At the r²SCAN level, Ca2MgPd2 [Immm] shows an interband ε2 (3 eV) of 5.3 and an interband ε2 (5 eV) of 3.7.
At the r2SCAN+U level, Rb3CdFe2F9 [C2] shows a mean electron mass of 0.54 electron masses.
According to r²SCAN, LiLaPdGe2 [I-4m2] has an electrons per atom (filled shells, La 5d) of 2.1, a band centre from the Fermi level (filled shells, La 5d) of -2.14 eV, an electrons per atom (filled shells, La 4f) of 0.2, a band centre from the Fermi level (filled shells, La 4f) of -1.57 eV, an electrons per atom (filled shells, Pd 4d) of 9.3 and a band centre from the Fermi level (filled shells, Pd 4d) of -3.17 eV.
At the r²SCAN level, Cr2Te3 [P-31c] shows a permittivity at 633 nm (ε1) of 7.2 and a permittivity at 633 nm (ε2) of 10.